electron-induced dipolar dissociation (DD) of an isolated CH molecule into C⁺ and H⁻ by ωB97M-V//ωB97X-D3(BJ) (remark: not checked against measurements) => 0 K thermochemical threshold energy 14.00 eV
CrO3(OH)- + Cl- + H+ = CrO3Cl- + H2O (aqueous) by PBE0-D3(BJ)/SMD//B3LYP-D4 with no outer waters and a literature proton hydration energy (remark: not checked against measurements, and ωB97M-V/SMD's mean absolute error on binding constants is 8.1 log units) => logarithmic equilibrium constant log K at 25 °C 9.7
vacuum-separated ZrO2 (001) slab containing 6 cation planes and constructed from the tetragonal structure (space group P42/nmc), indexed with a = 3.6 Å, b = 3.6 Å, c = 5.2 Å, 2 × (O → 2 F) per 26 Å² surface cell on each side by PBEsol on r2SCAN+rVV10 geometries (remark: not checked against measurements; it may have no barrier to the lower form; only metastable) => γ_surf (mean of both faces, relative to the crystal and free HF and H2O at 0 K) -0.8 J/m^2, energy with respect to the bulk monoclinic (P21/c) phase and isolated HF and H2O molecules at 0 K -135.9 meV per cation, total-energy change per oxygen atom of the bare film replaced by 2 F, with uptake of HF and release of H2O (exothermic if negative) -1.736 eV, abs. face-to-face vacuum-level offset 0.03 eV
bare (0001) face of ruthenium, reaction AlMe3 → C3H8Al* + H* (by C-H scission; AlMe3 = trimethylaluminium) at a full inhibitor layer of acetic acid (bound by AcOH → C2H3O2* + ½ H2; 7.6 per nm²), 1.57 nm² periodic slab model by rev-vdW-DF2//r2SCAN+rVV10 (remark: not checked against measurements; from a constrained structure, not a true saddle; the inhibitors move aside, over an unknown barrier) => transition-state energy relative to the separated reactants 2.60 eV, activation energy from the adsorbed state 3.22 eV, increase in TS energy caused by the inhibitor, relative to the uninhibited surface, each at its best site 3.89 eV
HfN (space group Fm-3m), Co migration by the vacancy mechanism, on Hf's site, paired with a vacancy of Hf by PBEsol on r2SCAN geometries (remark: not checked against measurements) => solute–vacancy binding enthalpy at 0 K (positive when the pair is bound) 0.09 eV
isolated Mo adatom on Mo(110) with 0.25 ML of Co substituted into the surface layer by r2SCAN+rVV10 (remark: this method missed its lab check on metal adatoms; the added element's arrangement is assumed) => ΔE_ads from the free atom (negative = exothermic) -4.859 eV
ScAl (space group Pm-3m), O trapped at a vacancy of Sc, O next to 2 Al and 3 Sc, including the vacancy's formation, O taken from H2O with release of H2, removed Sc referred to the pure element by PBEsol on rescaled r2SCAN geometries (remark: not checked against measurements; a site further from the vacancy may bind it more) => solution energy E_sol excluding zero-point energy -0.72 eV, heat of solution with the ZPE correction calculated in r2SCAN -0.94 eV
gas-phase dissociative ionization e⁻ + MeSO3H → CH3SO3⁺ (rearranged) + H + 2 e⁻, parent molecule: methanesulfonic acid by ωB97M-V//ωB97X-D3(BJ) (remark: not checked against measurements) => 0 K thermochemical threshold energy 13.17 eV
gaseous RhO(OH)⁻, quartet, anion of: hydroxooxorhodium by ωB97X-D3(BJ) => Hirshfeld charge q(Rh) 0.06 e, q_Hirshfeld(terminal O on central Rh) -0.58 e, Hirshfeld charge of the hydroxo ligand -0.49 e, integrated spin density on the Rh atom (Hirshfeld partitioning) 2.15, Hirshfeld spin density on the terminal O of the central Rh atom 0.73, sum of Hirshfeld spin populations on O and H of the hydroxo ligand 0.12
the gas-phase dissociative electron attachment e⁻ + VOF → VO⁻ + F by CCSD(T)//ωB97X-D3(BJ) (remark: not checked against measurements; some of this molecule's thresholds have a large triples correction; spin-contaminated) => 0 K thermochemical threshold energy 4.54 eV
hexagonal NbAu2 (space group P6/mmm) by RPBE (remark: not checked against measurements; the lattice has imaginary phonons at 295 K in one or more functionals) => electron-phonon coupling strength λ 0.312, λ_tr along the a axis 0.230, transport electron-phonon coupling constant λ_tr along c 0.793, logarithmically averaged phonon energy ħω_log 13.0 meV
an isolated pair of neutral N and Pt atoms, lowest electronic state found, relative to the separate atoms by scalar-relativistic CCSD(T) (remark: not checked against measurements; lacks spin-orbit coupling, which matters here) => V(r = 1.4 Å) -0.336 eV, V(r = 1.5 Å) -2.520 eV
magnesium-doped HfO2 in the polar Pca2_1 phase, Mg on 3.12% of cation sites with compensating V_O on 1.56% of O sites, (001)-oriented film at -3% epitaxial strain, biaxial, one Hf31MgO63 special quasirandom structure, uniform switching through the t-phase by r2SCAN+rVV10 => saddle-point volume per cation site 31.66 Å3, computed band gap (at the transition state) 4.7 eV
amorphous Ta2O5 with 4.7 OH per nm², tetrakis(dimethylamido)hafnium adsorbed on a full inhibitor layer of ethanol (bound by EtOH + OH* → C2H5O* + H2O; 4.7 per nm²), less one molecule per cell,, 1.27 nm² cell by transition-state theory on HSE06-D3(BJ)//r2SCAN+rVV10 (remark: not checked against measurements; one patch of a glass that a learned potential made; the slab has a lower form; with estimated vibrations) => Arrhenius desorption activation energy of the intact molecule at 250 °C 1.63 eV, lg(k_des/s⁻¹), molecular desorption, T = 150 °C 4.3, lg(k_des/s⁻¹), molecular desorption, T = 250 °C 8.1, lg(k_des/s⁻¹), molecular desorption, T = 350 °C 10.6
gaseous V(OiPr)2⁻, triplet, anion of: diisopropoxovanadium by r2SCAN-D4//ωB97X-D3(BJ) (remark: the singlet is spin-contaminated, so the true gap is probably about twice this) => triplet-to-singlet electronic energy change 0.18 eV
tetrahydrofuran adsorbed on α-cristobalite SiO2(101) with 4.9 single silanols per nm², coverage 0.61 per nm², intact by RPBE-D3//r2SCAN+rVV10 (remark: the same calculation in r2SCAN+rVV10 missed its lab check) => adsorption energy (negative if bound) -0.73 eV